Simulation summary

MoNiP2 (P63/mmc) was studied in r2SCAN, where its modulus of rigidity equals 117 GPa and its modulus of elasticity equals 293 GPa. GdSbO4 (I41/a) was studied in r2SCAN+rVV10, where its modulus of rigidity equals 29 GPa and its modulus of elasticity equals 82 GPa. Within r2SCAN, EuB2O4 (Fdd2) is found to have a modulus of rigidity of 34 GPa and a modulus of elasticity of 89 GPa. Within r2SCAN, NaLaO2 (I41/amd) is found to have a modulus of rigidity of 36 GPa and a modulus of elasticity of 94 GPa. RbUO3Cl (P21/m) was studied in r2SCAN, where its modulus of rigidity equals 16 GPa and its modulus of elasticity equals 40 GPa. Within r2SCAN+U, Rb5Mn6F17 (Cmmm) is found to have a modulus of rigidity of 30 GPa and a modulus of elasticity of 78 GPa. Within r2SCAN, Cs2TlRhF6 (Fm-3m) is found to have a modulus of rigidity of 16 GPa and a modulus of elasticity of 42 GPa. RbFe3Ni2As2 (R-3m) was studied in r2SCAN, where its modulus of rigidity equals 37 GPa and its modulus of elasticity equals 94 GPa. Mg3Co5Ni4B6 (P2) was studied in r2SCAN, where its modulus of rigidity equals 94 GPa and its modulus of elasticity equals 244 GPa. Within r2SCAN, Mn2CoSb (F-43m) is found to have a modulus of rigidity of 27 GPa and a modulus of elasticity of 73 GPa. ScPdGe (P-62m) was studied in r2SCAN, where its modulus of rigidity equals 59.9 GPa and its modulus of elasticity equals 156 GPa. Within r2SCAN, MgNiSi (P4122) (no spin) is found to have a modulus of rigidity of 78 GPa and a modulus of elasticity of 194 GPa.